Calculated properties

tetragonal Ni₂Cu₂Al (space group I4/mmm), (001) biaxial strain, ε = +1% by r2SCAN (remark: without LO-TO splitting) => highest zone-center phonon frequency 333 cm-1